Computed values

Formula, Symmetry, Method, net spin moment [μB/atom]
PaOs2IrB2, #65, PBEsol, 0.00
BaMgCl4, #52, r2SCAN+rVV10, 0.00
ThPd3, #221, PBE, 0.00
Na2Mg3Sn2, #72, r2SCAN, 0.00